Relaxed structures from a DFT study of Zn on Al's site near the interface of amorphous Al2O3 on amorphous InGa3Zn2O8

They can include metastable forms and reference structures, such as a clean host or a free molecule. Learned potentials proposed many of the starting structures, and made any amorphous part.

A periodic cell (Al51Ga30In10O158Zn21, net moment 1 μB), relaxed in r2SCAN:
270
Lattice="11 0 0 0 11 0 0 0 25.3497" pbc="T T T"
Ga 8.251 3.841 0.089
O 7.975 9.515 0.105
O 0.301 9.9 0.286
In 2.48 3.837 0.398
Zn 7.188 0.213 0.526
Zn 3.618 0.656 0.658
O 5.422 7.078 0.889
Ga 9.574 9.138 0.932
Ga 5.453 5.143 1.008
Ga 3.408 7.261 1.01
O 5.758 3.145 1.2
O 8.88 5.406 1.169
O 1.502 7.726 1.226
O 3.584 5.36 1.258
In 0.006 6.206 1.275
O 9.043 3.175 1.628
O 0.257 1.001 1.734
O 2.949 2.25 1.679
Zn 10.981 2.873 1.7
O 3.293 10.125 1.739
Zn 1.46 9.664 1.902
O 6.219 0.329 2.193
O 8.993 10.47 2.25
O 9.839 7.747 2.331
O 0.685 4.493 2.386
Ga 6.005 2.072 2.635
O 6.011 5.423 2.83
O 3.831 7.825 2.81
Zn 8.28 6.41 2.872
O 7.194 7.992 3.005
Ga 10.284 0.35 3.191
Ga 5.557 7.243 3.168
Zn 8.698 3.647 3.44
Ga 2.813 2.001 3.469
Ga 3.846 9.85 3.46
In 7.287 9.995 3.468
O 0.405 9.818 3.61
O 7.297 2.393 3.91
O 4.636 2.532 3.886
O 0.946 6.722 3.918
Zn 4.758 4.579 3.971
Ga 10.703 8.072 3.961
O 2.858 0.338 4.148
Ga 1.251 4.818 4.11
O 9.982 1.874 4.267
O 8.707 5.264 4.378
Zn 2.789 7.14 4.388
O 5.421 9.799 4.406
O 1.738 2.946 4.578
O 3.088 5.202 4.736
O 8.642 10.672 4.977
O 5.161 7.211 5.09
O 2.962 8.92 5.084
Ga 8.288 1.496 5.241
Zn 1.612 10.336 5.155
Ga 5.441 2.429 5.603
O 10.007 7.992 5.631
O 5.896 4.225 5.664
Zn 10.699 2.89 5.879
O 0.505 4.685 5.852
Ga 4.661 8.843 5.956
O 6.631 1.149 6.139
In 7.778 4.988 6.292
Zn 4.788 5.907 6.399
O 8.755 2.844 6.51
In 2.428 3.869 6.555
Zn 10.732 6.33 6.593
In 9.119 9.557 6.72
O 0.542 10.287 6.704
O 4 2.413 6.76
O 4.541 10.435 6.998
O 7.079 9.153 7.215
O 1.354 7.037 7.443
Ga 6.309 10.803 7.412
O 0.946 2.446 7.453
O 9.201 5.728 7.525
O 6.302 6.032 7.637
Zn 1.502 0.577 7.767
O 3.66 5.093 7.752
O 4.228 8.029 7.778
Ga 0.863 8.723 7.765
O 8.838 0.235 8.114
Ga 4.428 1.906 8.472
In 8.031 2.208 8.501
O 10.126 8.807 8.47
O 6.115 1.165 8.719
Zn 2.884 6.705 8.711
Ga 3.858 9.767 8.663
In 6.183 7.822 8.793
O 3.135 0.717 8.897
Ga 5.423 4.831 8.917
O 2.029 9.506 8.902
O 7.117 4.007 9.02
Ga 0.366 2.731 9.224
Zn 8.78 5.123 9.29
O 9.646 3.218 9.552
O 5.487 9.703 9.628
O 0.245 0.87 9.725
O 4.498 3.293 9.668
O 1.612 3.954 9.822
Ga 9.579 10.944 9.822
Ga 9.517 7.898 9.932
O 4.864 6.296 9.963
O 7.791 7.314 9.984
Zn 1.905 0.025 10.366
O 10.064 6.224 10.411
Zn 6.291 0.234 10.579
O 8.198 1.015 10.585
O 2.104 6.923 10.614
Ga 3.08 3.345 10.828
O 9.803 9.474 10.993
In 0.756 5.39 11.206
O 3.009 9.799 11.312
O 2.448 1.743 11.498
In 9.163 2.599 11.691
Zn 7.866 6.316 11.746
Ga 4.453 6.363 11.766
Ga 2.205 8.289 11.886
O 3.533 4.676 12.041
O 5.308 1.034 12.055
O 0.01 3.529 12.073
O 8.2 4.458 12.129
O 6.096 6.905 12.408
Zn 3.669 0.17 12.518
O 10.287 1.044 12.806
Ga 1.061 1.549 12.766
Ga 9.869 9.118 12.853
O 3.508 7.475 12.966
O 8.521 7.842 12.97
O 0.644 8.339 12.991
O 0.672 5.656 13.304
Ga 6.189 1.87 13.396
O 1.96 0.053 13.479
Ga 6.758 8.247 13.535
O 8.034 2.114 13.618
O 5.993 3.681 13.663
Zn 4.111 4.13 13.765
Al 7.833 4.098 13.823
O 6.59 10.045 13.761
Al 0.171 4.069 13.856
O 1.387 2.783 14.033
Al 0.728 7.08 14.28
O 9.728 10.025 14.447
Ga 9.458 0.94 14.578
O 9.543 4.024 14.585
O 7.513 5.617 14.782
Al 3.771 7.518 14.803
O 4.222 5.716 15.001
O 5.534 1.367 15.108
O 5.788 7.627 15.082
O 3.41 9.32 15.076
Al 2.038 10.484 15.119
O 2.123 6.838 15.271
O 10.363 7.294 15.339
Al 6.501 10.851 15.299
O 3.328 3.442 15.509
Al 5.895 5.804 15.615
Al 8.797 6.506 15.718
Al 1.528 2.519 15.807
O 0.86 4.31 15.846
Al 2.563 5.154 15.846
O 8.089 0.382 15.906
O 10.575 1.912 15.875
O 2.348 0.958 16.031
Al 9.987 9.007 15.963
O 0.725 9.668 16.027
O 8.297 8.226 16.082
Al 4.835 2.709 16.158
Al 9.854 3.571 16.37
O 5.863 4.14 16.469
O 5.782 9.818 16.505
Al 6.629 8.229 16.735
Al 4.117 9.375 16.721
O 9.046 5.194 16.921
O 8.158 2.881 16.953
O 4.122 7.663 17.009
O 6.739 6.388 17.172
Al 7.377 4.436 17.358
Al 8.049 1.218 17.472
O 2.663 5.317 17.593
O 2.978 10.211 17.65
O 4.407 1.962 17.655
O 1.643 2.587 17.75
Al 1.225 9.643 17.757
Al 2.781 1.042 17.903
Al 2.952 6.992 18.14
O 10.271 9.137 18.082
O 10.418 3.487 18.176
O 1.491 7.975 18.213
O 6.627 0.624 18.33
Al 1.284 4.355 18.326
O 9.451 0.825 18.478
Al 0.016 1.817 18.511
O 6.939 8.563 18.46
O 0.997 0.234 18.562
O 0.213 5.752 18.561
Al 9.558 5.082 18.932
Al 7.34 6.859 18.928
Al 10.849 7.457 18.936
O 7.603 4.802 19.077
O 9.089 6.89 19.069
Al 5.234 1.573 19.208
Al 9.534 10.252 19.34
Al 6.473 10.081 19.396
O 3.495 0.958 19.657
O 4.825 9.368 19.67
O 3.549 6.815 19.771
O 6.061 2.932 20.119
O 1.962 4.265 20.055
O 6.053 6.464 20.089
O 0.558 1.913 20.228
O 8.051 10.076 20.247
Al 1.071 0.164 20.461
Al 6.237 4.721 20.516
O 5.818 0.486 20.626
O 2.192 9.757 20.577
O 9.884 4.717 20.653
O 0.295 7.514 20.654
Al 4.995 7.847 20.662
Al 3.86 10.492 20.665
Al 3.029 5.509 20.809
O 10.533 10.326 20.756
Al 1.379 3.05 21.228
O 4.455 4.61 21.368
Al 6.663 1.845 21.476
Al 0.144 5.849 21.51
Al 1.826 8.162 21.534
O 6.334 8.585 21.65
O 1.891 6.251 21.922
O 3.671 8.206 21.896
Al 7.703 9.556 21.922
O 8.339 2.347 21.982
O 7.266 4.883 22.023
Al 8.964 4.251 22.126
O 2.758 2.471 22.23
O 1.087 0.415 22.258
O 0.491 3.979 22.393
O 3.986 10.985 22.455
Al 4.202 3.407 22.641
Al 10.714 10.171 22.579
O 9.204 9.04 22.714
O 5.695 2.473 22.836
O 9.909 6.043 22.751
O 7.191 0.098 22.872
Al 2.55 0.851 23.026
O 0.91 8.839 23.037
Al 6.634 5.785 23.441
O 5.047 6.37 23.44
Al 8.524 1.332 23.457
Al 4.273 7.906 23.513
Al 5.433 10.774 23.488
Al 9.326 7.456 23.565
O 10.043 0.483 23.862
O 9.314 3.817 23.919
Al 0.073 4.001 24.064
O 7.732 6.975 24.071
O 5.305 9.191 24.166
O 4.068 3.455 24.411
O 2.903 7.911 24.638
O 2.162 0.597 24.692
Al 5.738 2.627 24.737
O 6.6 4.54 24.802
Al 1.121 8.37 24.781
O 5.256 0.851 24.912
O 7.612 1.979 24.875
O 0.948 5.167 25.032
O 10.351 7.684 25.014
O 0.539 2.611 25.076
Al 0.432 0.749 25.216
Zn 6.63 8.169 25.205

A periodic cell (Al51Ga30In10O158Zn21, net moment 1 μB), relaxed in r2SCAN:
270
Lattice="11 0 0 0 11 0 0 0 25.3497" pbc="T T T"
Ga 8.243 3.953 0.06
O 7.995 9.526 0.124
O 0.31 9.928 0.287
In 2.49 3.873 0.413
Zn 7.262 0.253 0.566
Zn 3.611 0.728 0.681
Ga 5.48 5.18 0.935
O 5.418 7.14 0.9
Ga 3.416 7.296 1.033
Ga 9.588 9.159 0.958
O 3.607 5.402 1.248
O 8.928 5.464 1.178
O 5.615 3.086 1.257
In 0.038 6.227 1.309
O 1.519 7.762 1.252
O 9.033 3.24 1.596
O 0.234 1.028 1.72
O 2.858 2.276 1.708
Zn 10.968 2.905 1.682
O 3.305 10.174 1.75
Zn 1.475 9.711 1.906
O 6.221 0.287 2.2
O 8.991 10.494 2.263
O 0.706 4.501 2.399
O 9.857 7.78 2.353
Ga 5.974 2.026 2.643
O 6.024 5.434 2.787
O 3.842 7.867 2.824
Zn 8.301 6.437 2.866
O 7.203 8 3.025
Ga 5.565 7.243 3.141
Ga 10.292 0.374 3.184
Zn 8.621 3.683 3.396
Ga 2.792 2.009 3.494
Ga 3.859 9.87 3.467
In 7.289 9.996 3.49
O 0.411 9.847 3.614
O 7.289 2.377 3.896
O 4.618 2.518 3.91
Zn 4.762 4.56 3.893
O 0.962 6.737 3.923
Ga 10.729 8.096 3.973
Ga 1.26 4.83 4.122
O 2.857 0.345 4.167
O 9.986 1.876 4.268
O 8.708 5.275 4.368
Zn 2.815 7.141 4.386
O 5.421 9.829 4.442
O 1.721 2.946 4.618
O 3.107 5.192 4.713
O 8.627 10.683 4.999
O 5.155 7.221 5.076
O 2.954 8.921 5.099
Ga 8.299 1.516 5.231
Zn 1.613 10.34 5.166
Ga 5.438 2.448 5.608
O 5.906 4.238 5.628
O 10.039 8.015 5.647
Zn 10.719 2.9 5.854
O 0.517 4.707 5.866
Ga 4.651 8.845 5.959
O 6.647 1.192 6.167
In 7.79 4.999 6.276
Zn 4.808 5.883 6.356
O 8.767 2.871 6.495
In 2.433 3.871 6.563
Zn 10.741 6.343 6.601
In 9.129 9.572 6.723
O 0.56 10.301 6.726
O 4.012 2.422 6.781
O 4.54 10.444 7.014
O 7.092 9.166 7.237
Ga 6.311 10.813 7.389
O 0.946 2.453 7.457
O 9.194 5.762 7.522
O 1.347 7.046 7.483
O 6.306 6.035 7.622
O 3.678 5.098 7.737
Zn 1.529 0.598 7.762
O 4.236 8.039 7.776
Ga 0.872 8.74 7.784
O 8.862 0.257 8.099
Ga 4.443 1.9 8.485
In 8.026 2.208 8.463
O 10.13 8.845 8.491
O 6.121 1.144 8.733
Zn 2.912 6.717 8.691
Ga 3.868 9.768 8.677
In 6.189 7.82 8.785
O 3.137 0.727 8.92
Ga 5.422 4.833 8.894
O 2.043 9.503 8.931
O 7.113 4.002 9.008
Ga 0.359 2.733 9.224
Zn 8.779 5.121 9.272
O 9.631 3.211 9.531
O 0.246 0.878 9.746
O 4.51 3.295 9.672
O 5.473 9.673 9.669
O 1.625 3.954 9.799
Ga 9.591 10.928 9.802
O 4.865 6.293 9.948
Ga 9.518 7.894 9.927
O 7.796 7.297 9.98
Zn 1.899 0.03 10.376
O 10.082 6.223 10.39
Zn 6.295 0.21 10.584
O 8.2 0.979 10.583
O 2.147 6.934 10.622
Ga 3.086 3.346 10.818
O 9.808 9.466 10.997
In 0.788 5.411 11.16
O 2.992 9.817 11.347
O 2.454 1.765 11.531
In 9.136 2.572 11.653
Zn 7.85 6.301 11.736
Ga 4.433 6.366 11.743
Ga 2.206 8.297 11.901
O 5.306 1.036 12.049
O 0.005 3.514 11.977
O 3.513 4.681 12.038
O 8.226 4.45 12.13
O 6.082 6.896 12.393
Zn 3.665 0.189 12.53
O 10.29 1.087 12.825
Ga 1.069 1.576 12.793
Ga 9.862 9.095 12.845
O 3.503 7.465 12.97
O 8.51 7.828 12.961
O 0.644 8.325 13.001
O 0.634 5.64 13.281
Ga 6.179 1.879 13.387
O 1.95 0.085 13.5
Ga 6.744 8.242 13.51
O 8.024 2.116 13.615
O 5.988 3.692 13.643
Al 0.078 4.048 13.695
O 6.587 10.041 13.745
Zn 4.105 4.136 13.759
Al 7.833 4.084 13.817
O 1.308 2.846 14.074
Al 0.715 7.052 14.277
O 9.736 10.023 14.426
Ga 9.46 0.941 14.578
O 9.559 4.01 14.582
O 7.519 5.607 14.763
Al 3.756 7.494 14.796
O 4.223 5.703 15.01
O 5.532 1.369 15.1
O 5.776 7.62 15.061
O 3.364 9.297 15.064
Al 2.006 10.48 15.126
O 2.111 6.788 15.264
O 10.352 7.285 15.334
Al 6.502 10.854 15.281
O 3.32 3.426 15.5
Al 5.902 5.79 15.596
Al 8.782 6.503 15.723
Al 1.492 2.502 15.847
O 8.097 0.361 15.895
O 10.572 1.889 15.895
Al 2.577 5.125 15.878
Al 9.975 9.004 15.94
O 2.338 0.944 16.043
O 0.699 9.671 16.047
O 0.881 4.276 16.102
O 8.289 8.235 16.061
Al 4.827 2.697 16.161
Al 9.891 3.571 16.382
O 5.869 4.125 16.456
O 5.758 9.823 16.472
Al 6.61 8.233 16.696
Al 4.094 9.375 16.686
O 8.172 2.857 16.927
O 9.047 5.178 16.902
O 4.126 7.67 17.01
O 6.757 6.393 17.13
Al 7.395 4.404 17.331
Al 8.073 1.201 17.461
O 2.715 5.316 17.619
O 4.401 1.946 17.659
O 2.979 10.185 17.669
O 1.637 2.532 17.8
Al 1.205 9.628 17.779
Al 2.776 1.019 17.926
Al 2.949 6.994 18.134
O 10.265 9.118 18.122
O 10.384 3.454 18.211
Al 1.252 4.349 18.225
O 1.479 7.954 18.196
O 6.635 0.61 18.3
O 6.925 8.573 18.417
O 9.432 0.788 18.52
O 0.188 5.74 18.542
O 0.992 0.211 18.593
Al 0.008 1.799 18.56
Al 7.33 6.859 18.874
Al 10.838 7.436 18.937
O 7.599 4.781 19.044
Al 9.549 5.059 18.958
O 9.069 6.874 19.073
Al 5.235 1.556 19.209
Al 6.504 10.104 19.356
Al 9.512 10.209 19.387
O 3.529 0.9 19.665
O 3.503 6.852 19.789
O 4.944 9.343 19.839
O 1.923 4.279 20.021
O 5.98 6.431 19.957
O 6.044 2.936 20.091
O 0.556 1.896 20.267
O 8.016 9.943 20.294
Al 6.219 4.708 20.441
Al 1.066 0.149 20.484
O 5.885 0.503 20.613
Al 4.947 7.757 20.65
O 2.185 9.73 20.568
O 9.874 4.714 20.681
O 0.297 7.494 20.65
Al 3.847 10.451 20.716
Al 2.998 5.491 20.78
O 10.517 10.335 20.791
Al 1.388 3.068 21.22
O 4.447 4.63 21.331
Al 6.647 1.884 21.471
Al 0.164 5.826 21.523
Al 1.821 8.15 21.537
O 6.572 8.09 21.792
O 7.259 5.055 21.904
O 1.916 6.271 21.926
O 3.701 8.259 21.902
O 8.297 2.382 22.004
Al 7.71 9.453 21.987
O 2.781 2.495 22.208
Al 8.902 4.339 22.152
O 1.126 0.392 22.272
O 0.554 4.032 22.4
O 4.003 0.008 22.465
Al 10.729 10.181 22.609
Al 4.22 3.458 22.652
O 9.243 9.038 22.749
O 5.688 2.482 22.838
O 9.921 6.068 22.753
Al 6.67 6.51 22.817
O 7.185 0.025 22.873
Al 2.572 0.896 23.036
O 0.918 8.829 23.047
O 5.065 6.433 23.399
Al 8.507 1.323 23.455
Al 4.25 7.944 23.538
Al 5.436 10.844 23.536
Al 9.391 7.47 23.612
O 10.048 0.497 23.846
O 9.314 3.864 23.902
Al 0.076 4.032 24.059
O 7.771 7.028 24.061
O 5.361 9.208 24.093
O 4.045 3.485 24.41
O 2.166 0.634 24.698
O 2.909 7.964 24.664
Al 5.751 2.692 24.782
Al 1.131 8.401 24.805
O 5.236 0.9 24.934
O 7.629 1.95 24.884
O 6.565 4.471 24.893
O 0.949 5.191 25.045
O 0.523 2.637 25.064
O 10.388 7.697 25.053
Al 0.431 0.784 25.21
Zn 6.651 8.183 25.231

A periodic cell (Al51Ga30In10O158Zn21, charge +1), relaxed in HSE06:
270
Lattice="11 0 0 0 11 0 0 0 25.3497" pbc="T T T"
Zn 6.848 8.122 0.012
O 8.026 9.563 0.112
Ga 8.341 3.967 0.236
O 0.362 9.955 0.284
In 2.502 3.855 0.389
Zn 7.266 0.301 0.469
O 5.368 7.107 0.499
Zn 3.661 0.671 0.653
Ga 9.648 9.197 0.939
Ga 5.464 5.213 0.954
Ga 3.469 7.312 0.983
O 8.954 5.538 1.08
O 5.775 3.202 1.218
O 3.609 5.406 1.171
In 0.006 6.224 1.223
O 1.572 7.735 1.165
O 3.035 2.283 1.65
O 8.963 2.925 1.635
Zn 10.892 2.924 1.705
O 3.359 10.123 1.73
O 0.373 1.058 1.762
Zn 1.518 9.687 1.905
O 6.294 0.375 2.153
O 9.083 10.51 2.247
O 0.745 4.518 2.332
O 9.909 7.825 2.314
Ga 6.078 2.104 2.627
O 5.983 5.548 2.749
Zn 8.331 6.477 2.714
O 3.958 7.816 2.763
O 7.184 8.059 2.778
Ga 10.371 0.398 3.178
Zn 8.625 3.748 3.297
Ga 5.639 7.314 3.342
Ga 2.871 2.026 3.436
Ga 3.923 9.892 3.449
In 7.351 10.031 3.4
O 0.471 9.845 3.605
O 7.309 2.445 3.949
O 4.687 2.561 3.858
Zn 4.788 4.599 3.899
O 0.969 6.755 3.883
Ga 10.739 8.112 3.953
O 2.93 0.365 4.125
Ga 1.298 4.846 4.062
O 10.05 1.812 4.344
O 8.642 5.331 4.285
Zn 2.805 7.174 4.285
O 5.504 9.749 4.36
O 1.821 2.997 4.539
O 3.138 5.266 4.683
O 3.052 8.925 5.018
O 8.584 10.668 4.988
Zn 1.692 10.336 5.139
Ga 8.326 1.517 5.227
O 5.306 7.237 5.17
Ga 5.486 2.475 5.575
O 5.905 4.28 5.608
O 10.032 8.034 5.615
O 0.536 4.714 5.795
Zn 10.685 2.947 5.887
Ga 4.712 8.857 5.961
O 6.662 1.206 6.162
In 7.786 5.033 6.204
Zn 4.796 5.888 6.405
O 8.748 2.893 6.494
In 2.446 3.877 6.507
Zn 10.757 6.35 6.574
O 4.044 2.45 6.738
In 9.089 9.552 6.7
O 0.647 10.303 6.704
O 4.569 10.449 6.979
O 7.073 9.166 7.239
O 0.955 2.507 7.449
Ga 6.334 10.835 7.394
O 9.188 5.748 7.457
O 1.323 7.076 7.486
Zn 1.5 0.648 7.749
O 3.629 5.098 7.728
O 6.306 6.006 7.658
O 4.244 8.041 7.749
Ga 0.874 8.773 7.796
O 8.824 0.26 8.078
Ga 4.43 1.912 8.445
In 8.017 2.23 8.458
O 10.116 8.869 8.461
Ga 3.871 9.774 8.635
O 6.11 1.164 8.724
Zn 2.883 6.716 8.687
In 6.168 7.816 8.79
O 3.133 0.723 8.871
Ga 5.432 4.828 8.935
O 2.072 9.463 8.962
O 7.11 3.992 9.085
Ga 0.355 2.747 9.223
Zn 8.771 5.133 9.22
O 9.628 3.212 9.519
O 4.471 3.293 9.648
O 5.46 9.687 9.643
O 0.249 0.873 9.686
O 1.602 3.953 9.844
Ga 9.58 10.947 9.774
Ga 9.498 7.904 9.893
O 4.846 6.295 9.953
O 7.784 7.294 9.965
O 10.084 6.239 10.339
Zn 1.917 0.03 10.351
Zn 6.268 0.239 10.578
O 8.203 0.997 10.573
O 2.15 6.905 10.663
Ga 3.074 3.342 10.829
O 9.784 9.471 10.966
In 0.745 5.413 11.164
O 2.946 9.823 11.398
O 2.427 1.761 11.544
In 9.106 2.592 11.65
Zn 7.802 6.308 11.738
Ga 4.387 6.367 11.745
Ga 2.186 8.288 11.919
O 10.959 3.527 11.982
O 3.54 4.657 12.048
O 5.301 1.03 12.085
O 8.21 4.46 12.171
O 6.036 6.907 12.4
Zn 3.645 0.184 12.558
O 10.274 1.12 12.84
Ga 1.057 1.572 12.823
Ga 9.829 9.081 12.803
O 3.469 7.452 13
O 8.464 7.843 12.952
O 0.606 8.305 12.999
O 0.608 5.619 13.283
Ga 6.17 1.867 13.425
Ga 6.702 8.241 13.521
O 1.932 0.099 13.553
O 8.012 2.111 13.636
O 5.989 3.676 13.697
Al 0.026 4.037 13.693
Zn 4.119 4.143 13.777
Al 7.812 4.086 13.849
O 6.547 10.032 13.79
O 1.255 2.851 14.105
Al 0.693 7.027 14.268
O 9.7 10.03 14.375
Ga 9.424 0.955 14.573
O 9.532 4.017 14.628
O 7.496 5.6 14.82
Al 3.719 7.478 14.822
O 4.203 5.697 15.04
O 5.517 1.368 15.139
O 5.765 7.614 15.091
O 3.312 9.278 15.097
Al 1.966 10.47 15.166
O 2.073 6.756 15.278
O 10.313 7.267 15.306
Al 6.472 10.847 15.317
O 3.302 3.409 15.508
Al 5.876 5.795 15.639
Al 8.759 6.491 15.764
Al 9.942 8.992 15.827
O 8.073 0.358 15.918
O 10.527 1.88 15.928
Al 1.452 2.489 15.87
Al 2.556 5.094 15.881
O 2.302 0.934 16.08
O 8.289 8.232 16.103
O 0.633 9.661 16.082
Al 4.805 2.697 16.196
O 0.861 4.257 16.159
Al 9.852 3.553 16.414
O 5.836 4.134 16.505
O 5.722 9.814 16.504
Al 6.595 8.236 16.72
Al 4.058 9.361 16.706
O 8.134 2.858 17.008
O 9.016 5.17 16.961
O 4.091 7.654 17.015
O 6.721 6.406 17.183
Al 7.349 4.409 17.388
Al 8.051 1.183 17.49
O 2.699 5.28 17.619
O 4.396 1.945 17.702
O 2.939 10.171 17.688
O 1.611 2.51 17.826
Al 1.154 9.612 17.822
Al 2.765 1.008 17.945
Al 2.912 6.952 18.105
O 10.366 3.456 18.235
Al 1.22 4.33 18.204
O 1.485 7.943 18.249
O 10.309 9.115 18.272
O 6.625 0.584 18.357
O 6.897 8.577 18.444
O 0.969 0.207 18.628
O 9.404 0.772 18.559
Al 10.984 1.79 18.564
O 0.198 5.749 18.565
Al 9.55 5.094 18.932
Al 7.328 6.882 18.925
Al 10.829 7.445 18.977
O 7.521 4.861 19.098
O 9.067 6.885 19.06
Al 5.248 1.547 19.253
Al 6.487 10.08 19.413
Al 9.503 10.2 19.439
O 3.554 0.866 19.685
O 3.554 6.728 19.735
O 4.91 9.322 19.868
O 1.913 4.235 20.019
O 6.107 2.935 20.118
O 6.128 6.592 20.238
O 0.51 1.886 20.279
O 8.007 9.854 20.337
Al 0.999 0.148 20.5
Al 6.256 4.747 20.538
Al 4.793 7.71 20.599
O 2.1 9.709 20.569
O 5.958 0.494 20.682
O 9.856 4.779 20.658
O 0.236 7.491 20.71
Al 3.755 10.395 20.705
Al 2.993 5.418 20.77
O 10.44 10.391 20.884
Al 1.353 3.048 21.211
O 4.462 4.556 21.318
Al 6.826 1.887 21.422
Al 0.144 5.815 21.52
Al 1.752 8.143 21.558
O 8.44 2.477 21.926
O 1.906 6.238 21.884
O 3.629 8.242 21.868
Al 8.992 4.292 22.139
O 7.269 4.869 22.05
Al 7.865 9.762 22.095
O 2.74 2.499 22.227
O 1.112 0.406 22.279
O 6.298 8.898 22.258
O 3.948 0.022 22.413
O 0.469 3.986 22.372
Al 4.237 3.348 22.601
Al 10.751 10.232 22.69
O 7.387 0.319 22.84
O 5.667 2.26 22.777
O 9.933 5.979 22.829
O 9.283 9.079 22.832
Al 2.548 0.892 23.035
O 5.109 6.446 23.14
O 0.94 8.852 23.058
Al 5.535 0.251 23.2
Al 6.656 5.815 23.442
Al 8.704 1.669 23.524
Al 4.302 7.911 23.459
O 5.642 9.287 23.507
Al 9.389 7.451 23.601
O 10.108 0.607 23.922
O 9.338 3.664 23.944
O 7.753 7.033 23.999
Al 0.099 4.033 24.06
O 4.15 3.47 24.362
O 3.037 8.132 24.634
O 2.201 0.646 24.697
Al 5.789 2.662 24.801
O 6.641 4.595 24.807
Al 1.183 8.436 24.798
O 5.286 0.834 24.872
O 7.573 2.055 24.858
O 0.997 5.211 24.979
O 10.416 7.744 25.012
O 0.617 2.679 25.096
Al 0.498 0.824 25.268
